r2SCAN run on Si(100)-(2×1), with one F on each dimer atom, one impact of a neutral 25 eV Ar atom, incident along the normal, on a line that passes 1.28 Å from F 1.5 Å above the top and 1.26 Å from Si at the top, slab at 0 K (remark: not checked against measurements; one trajectory, not a mean) finished: net energy change of the relaxed slab plus any departed species at rest, relative to the pristine slab and the free projectile = 1.77 eV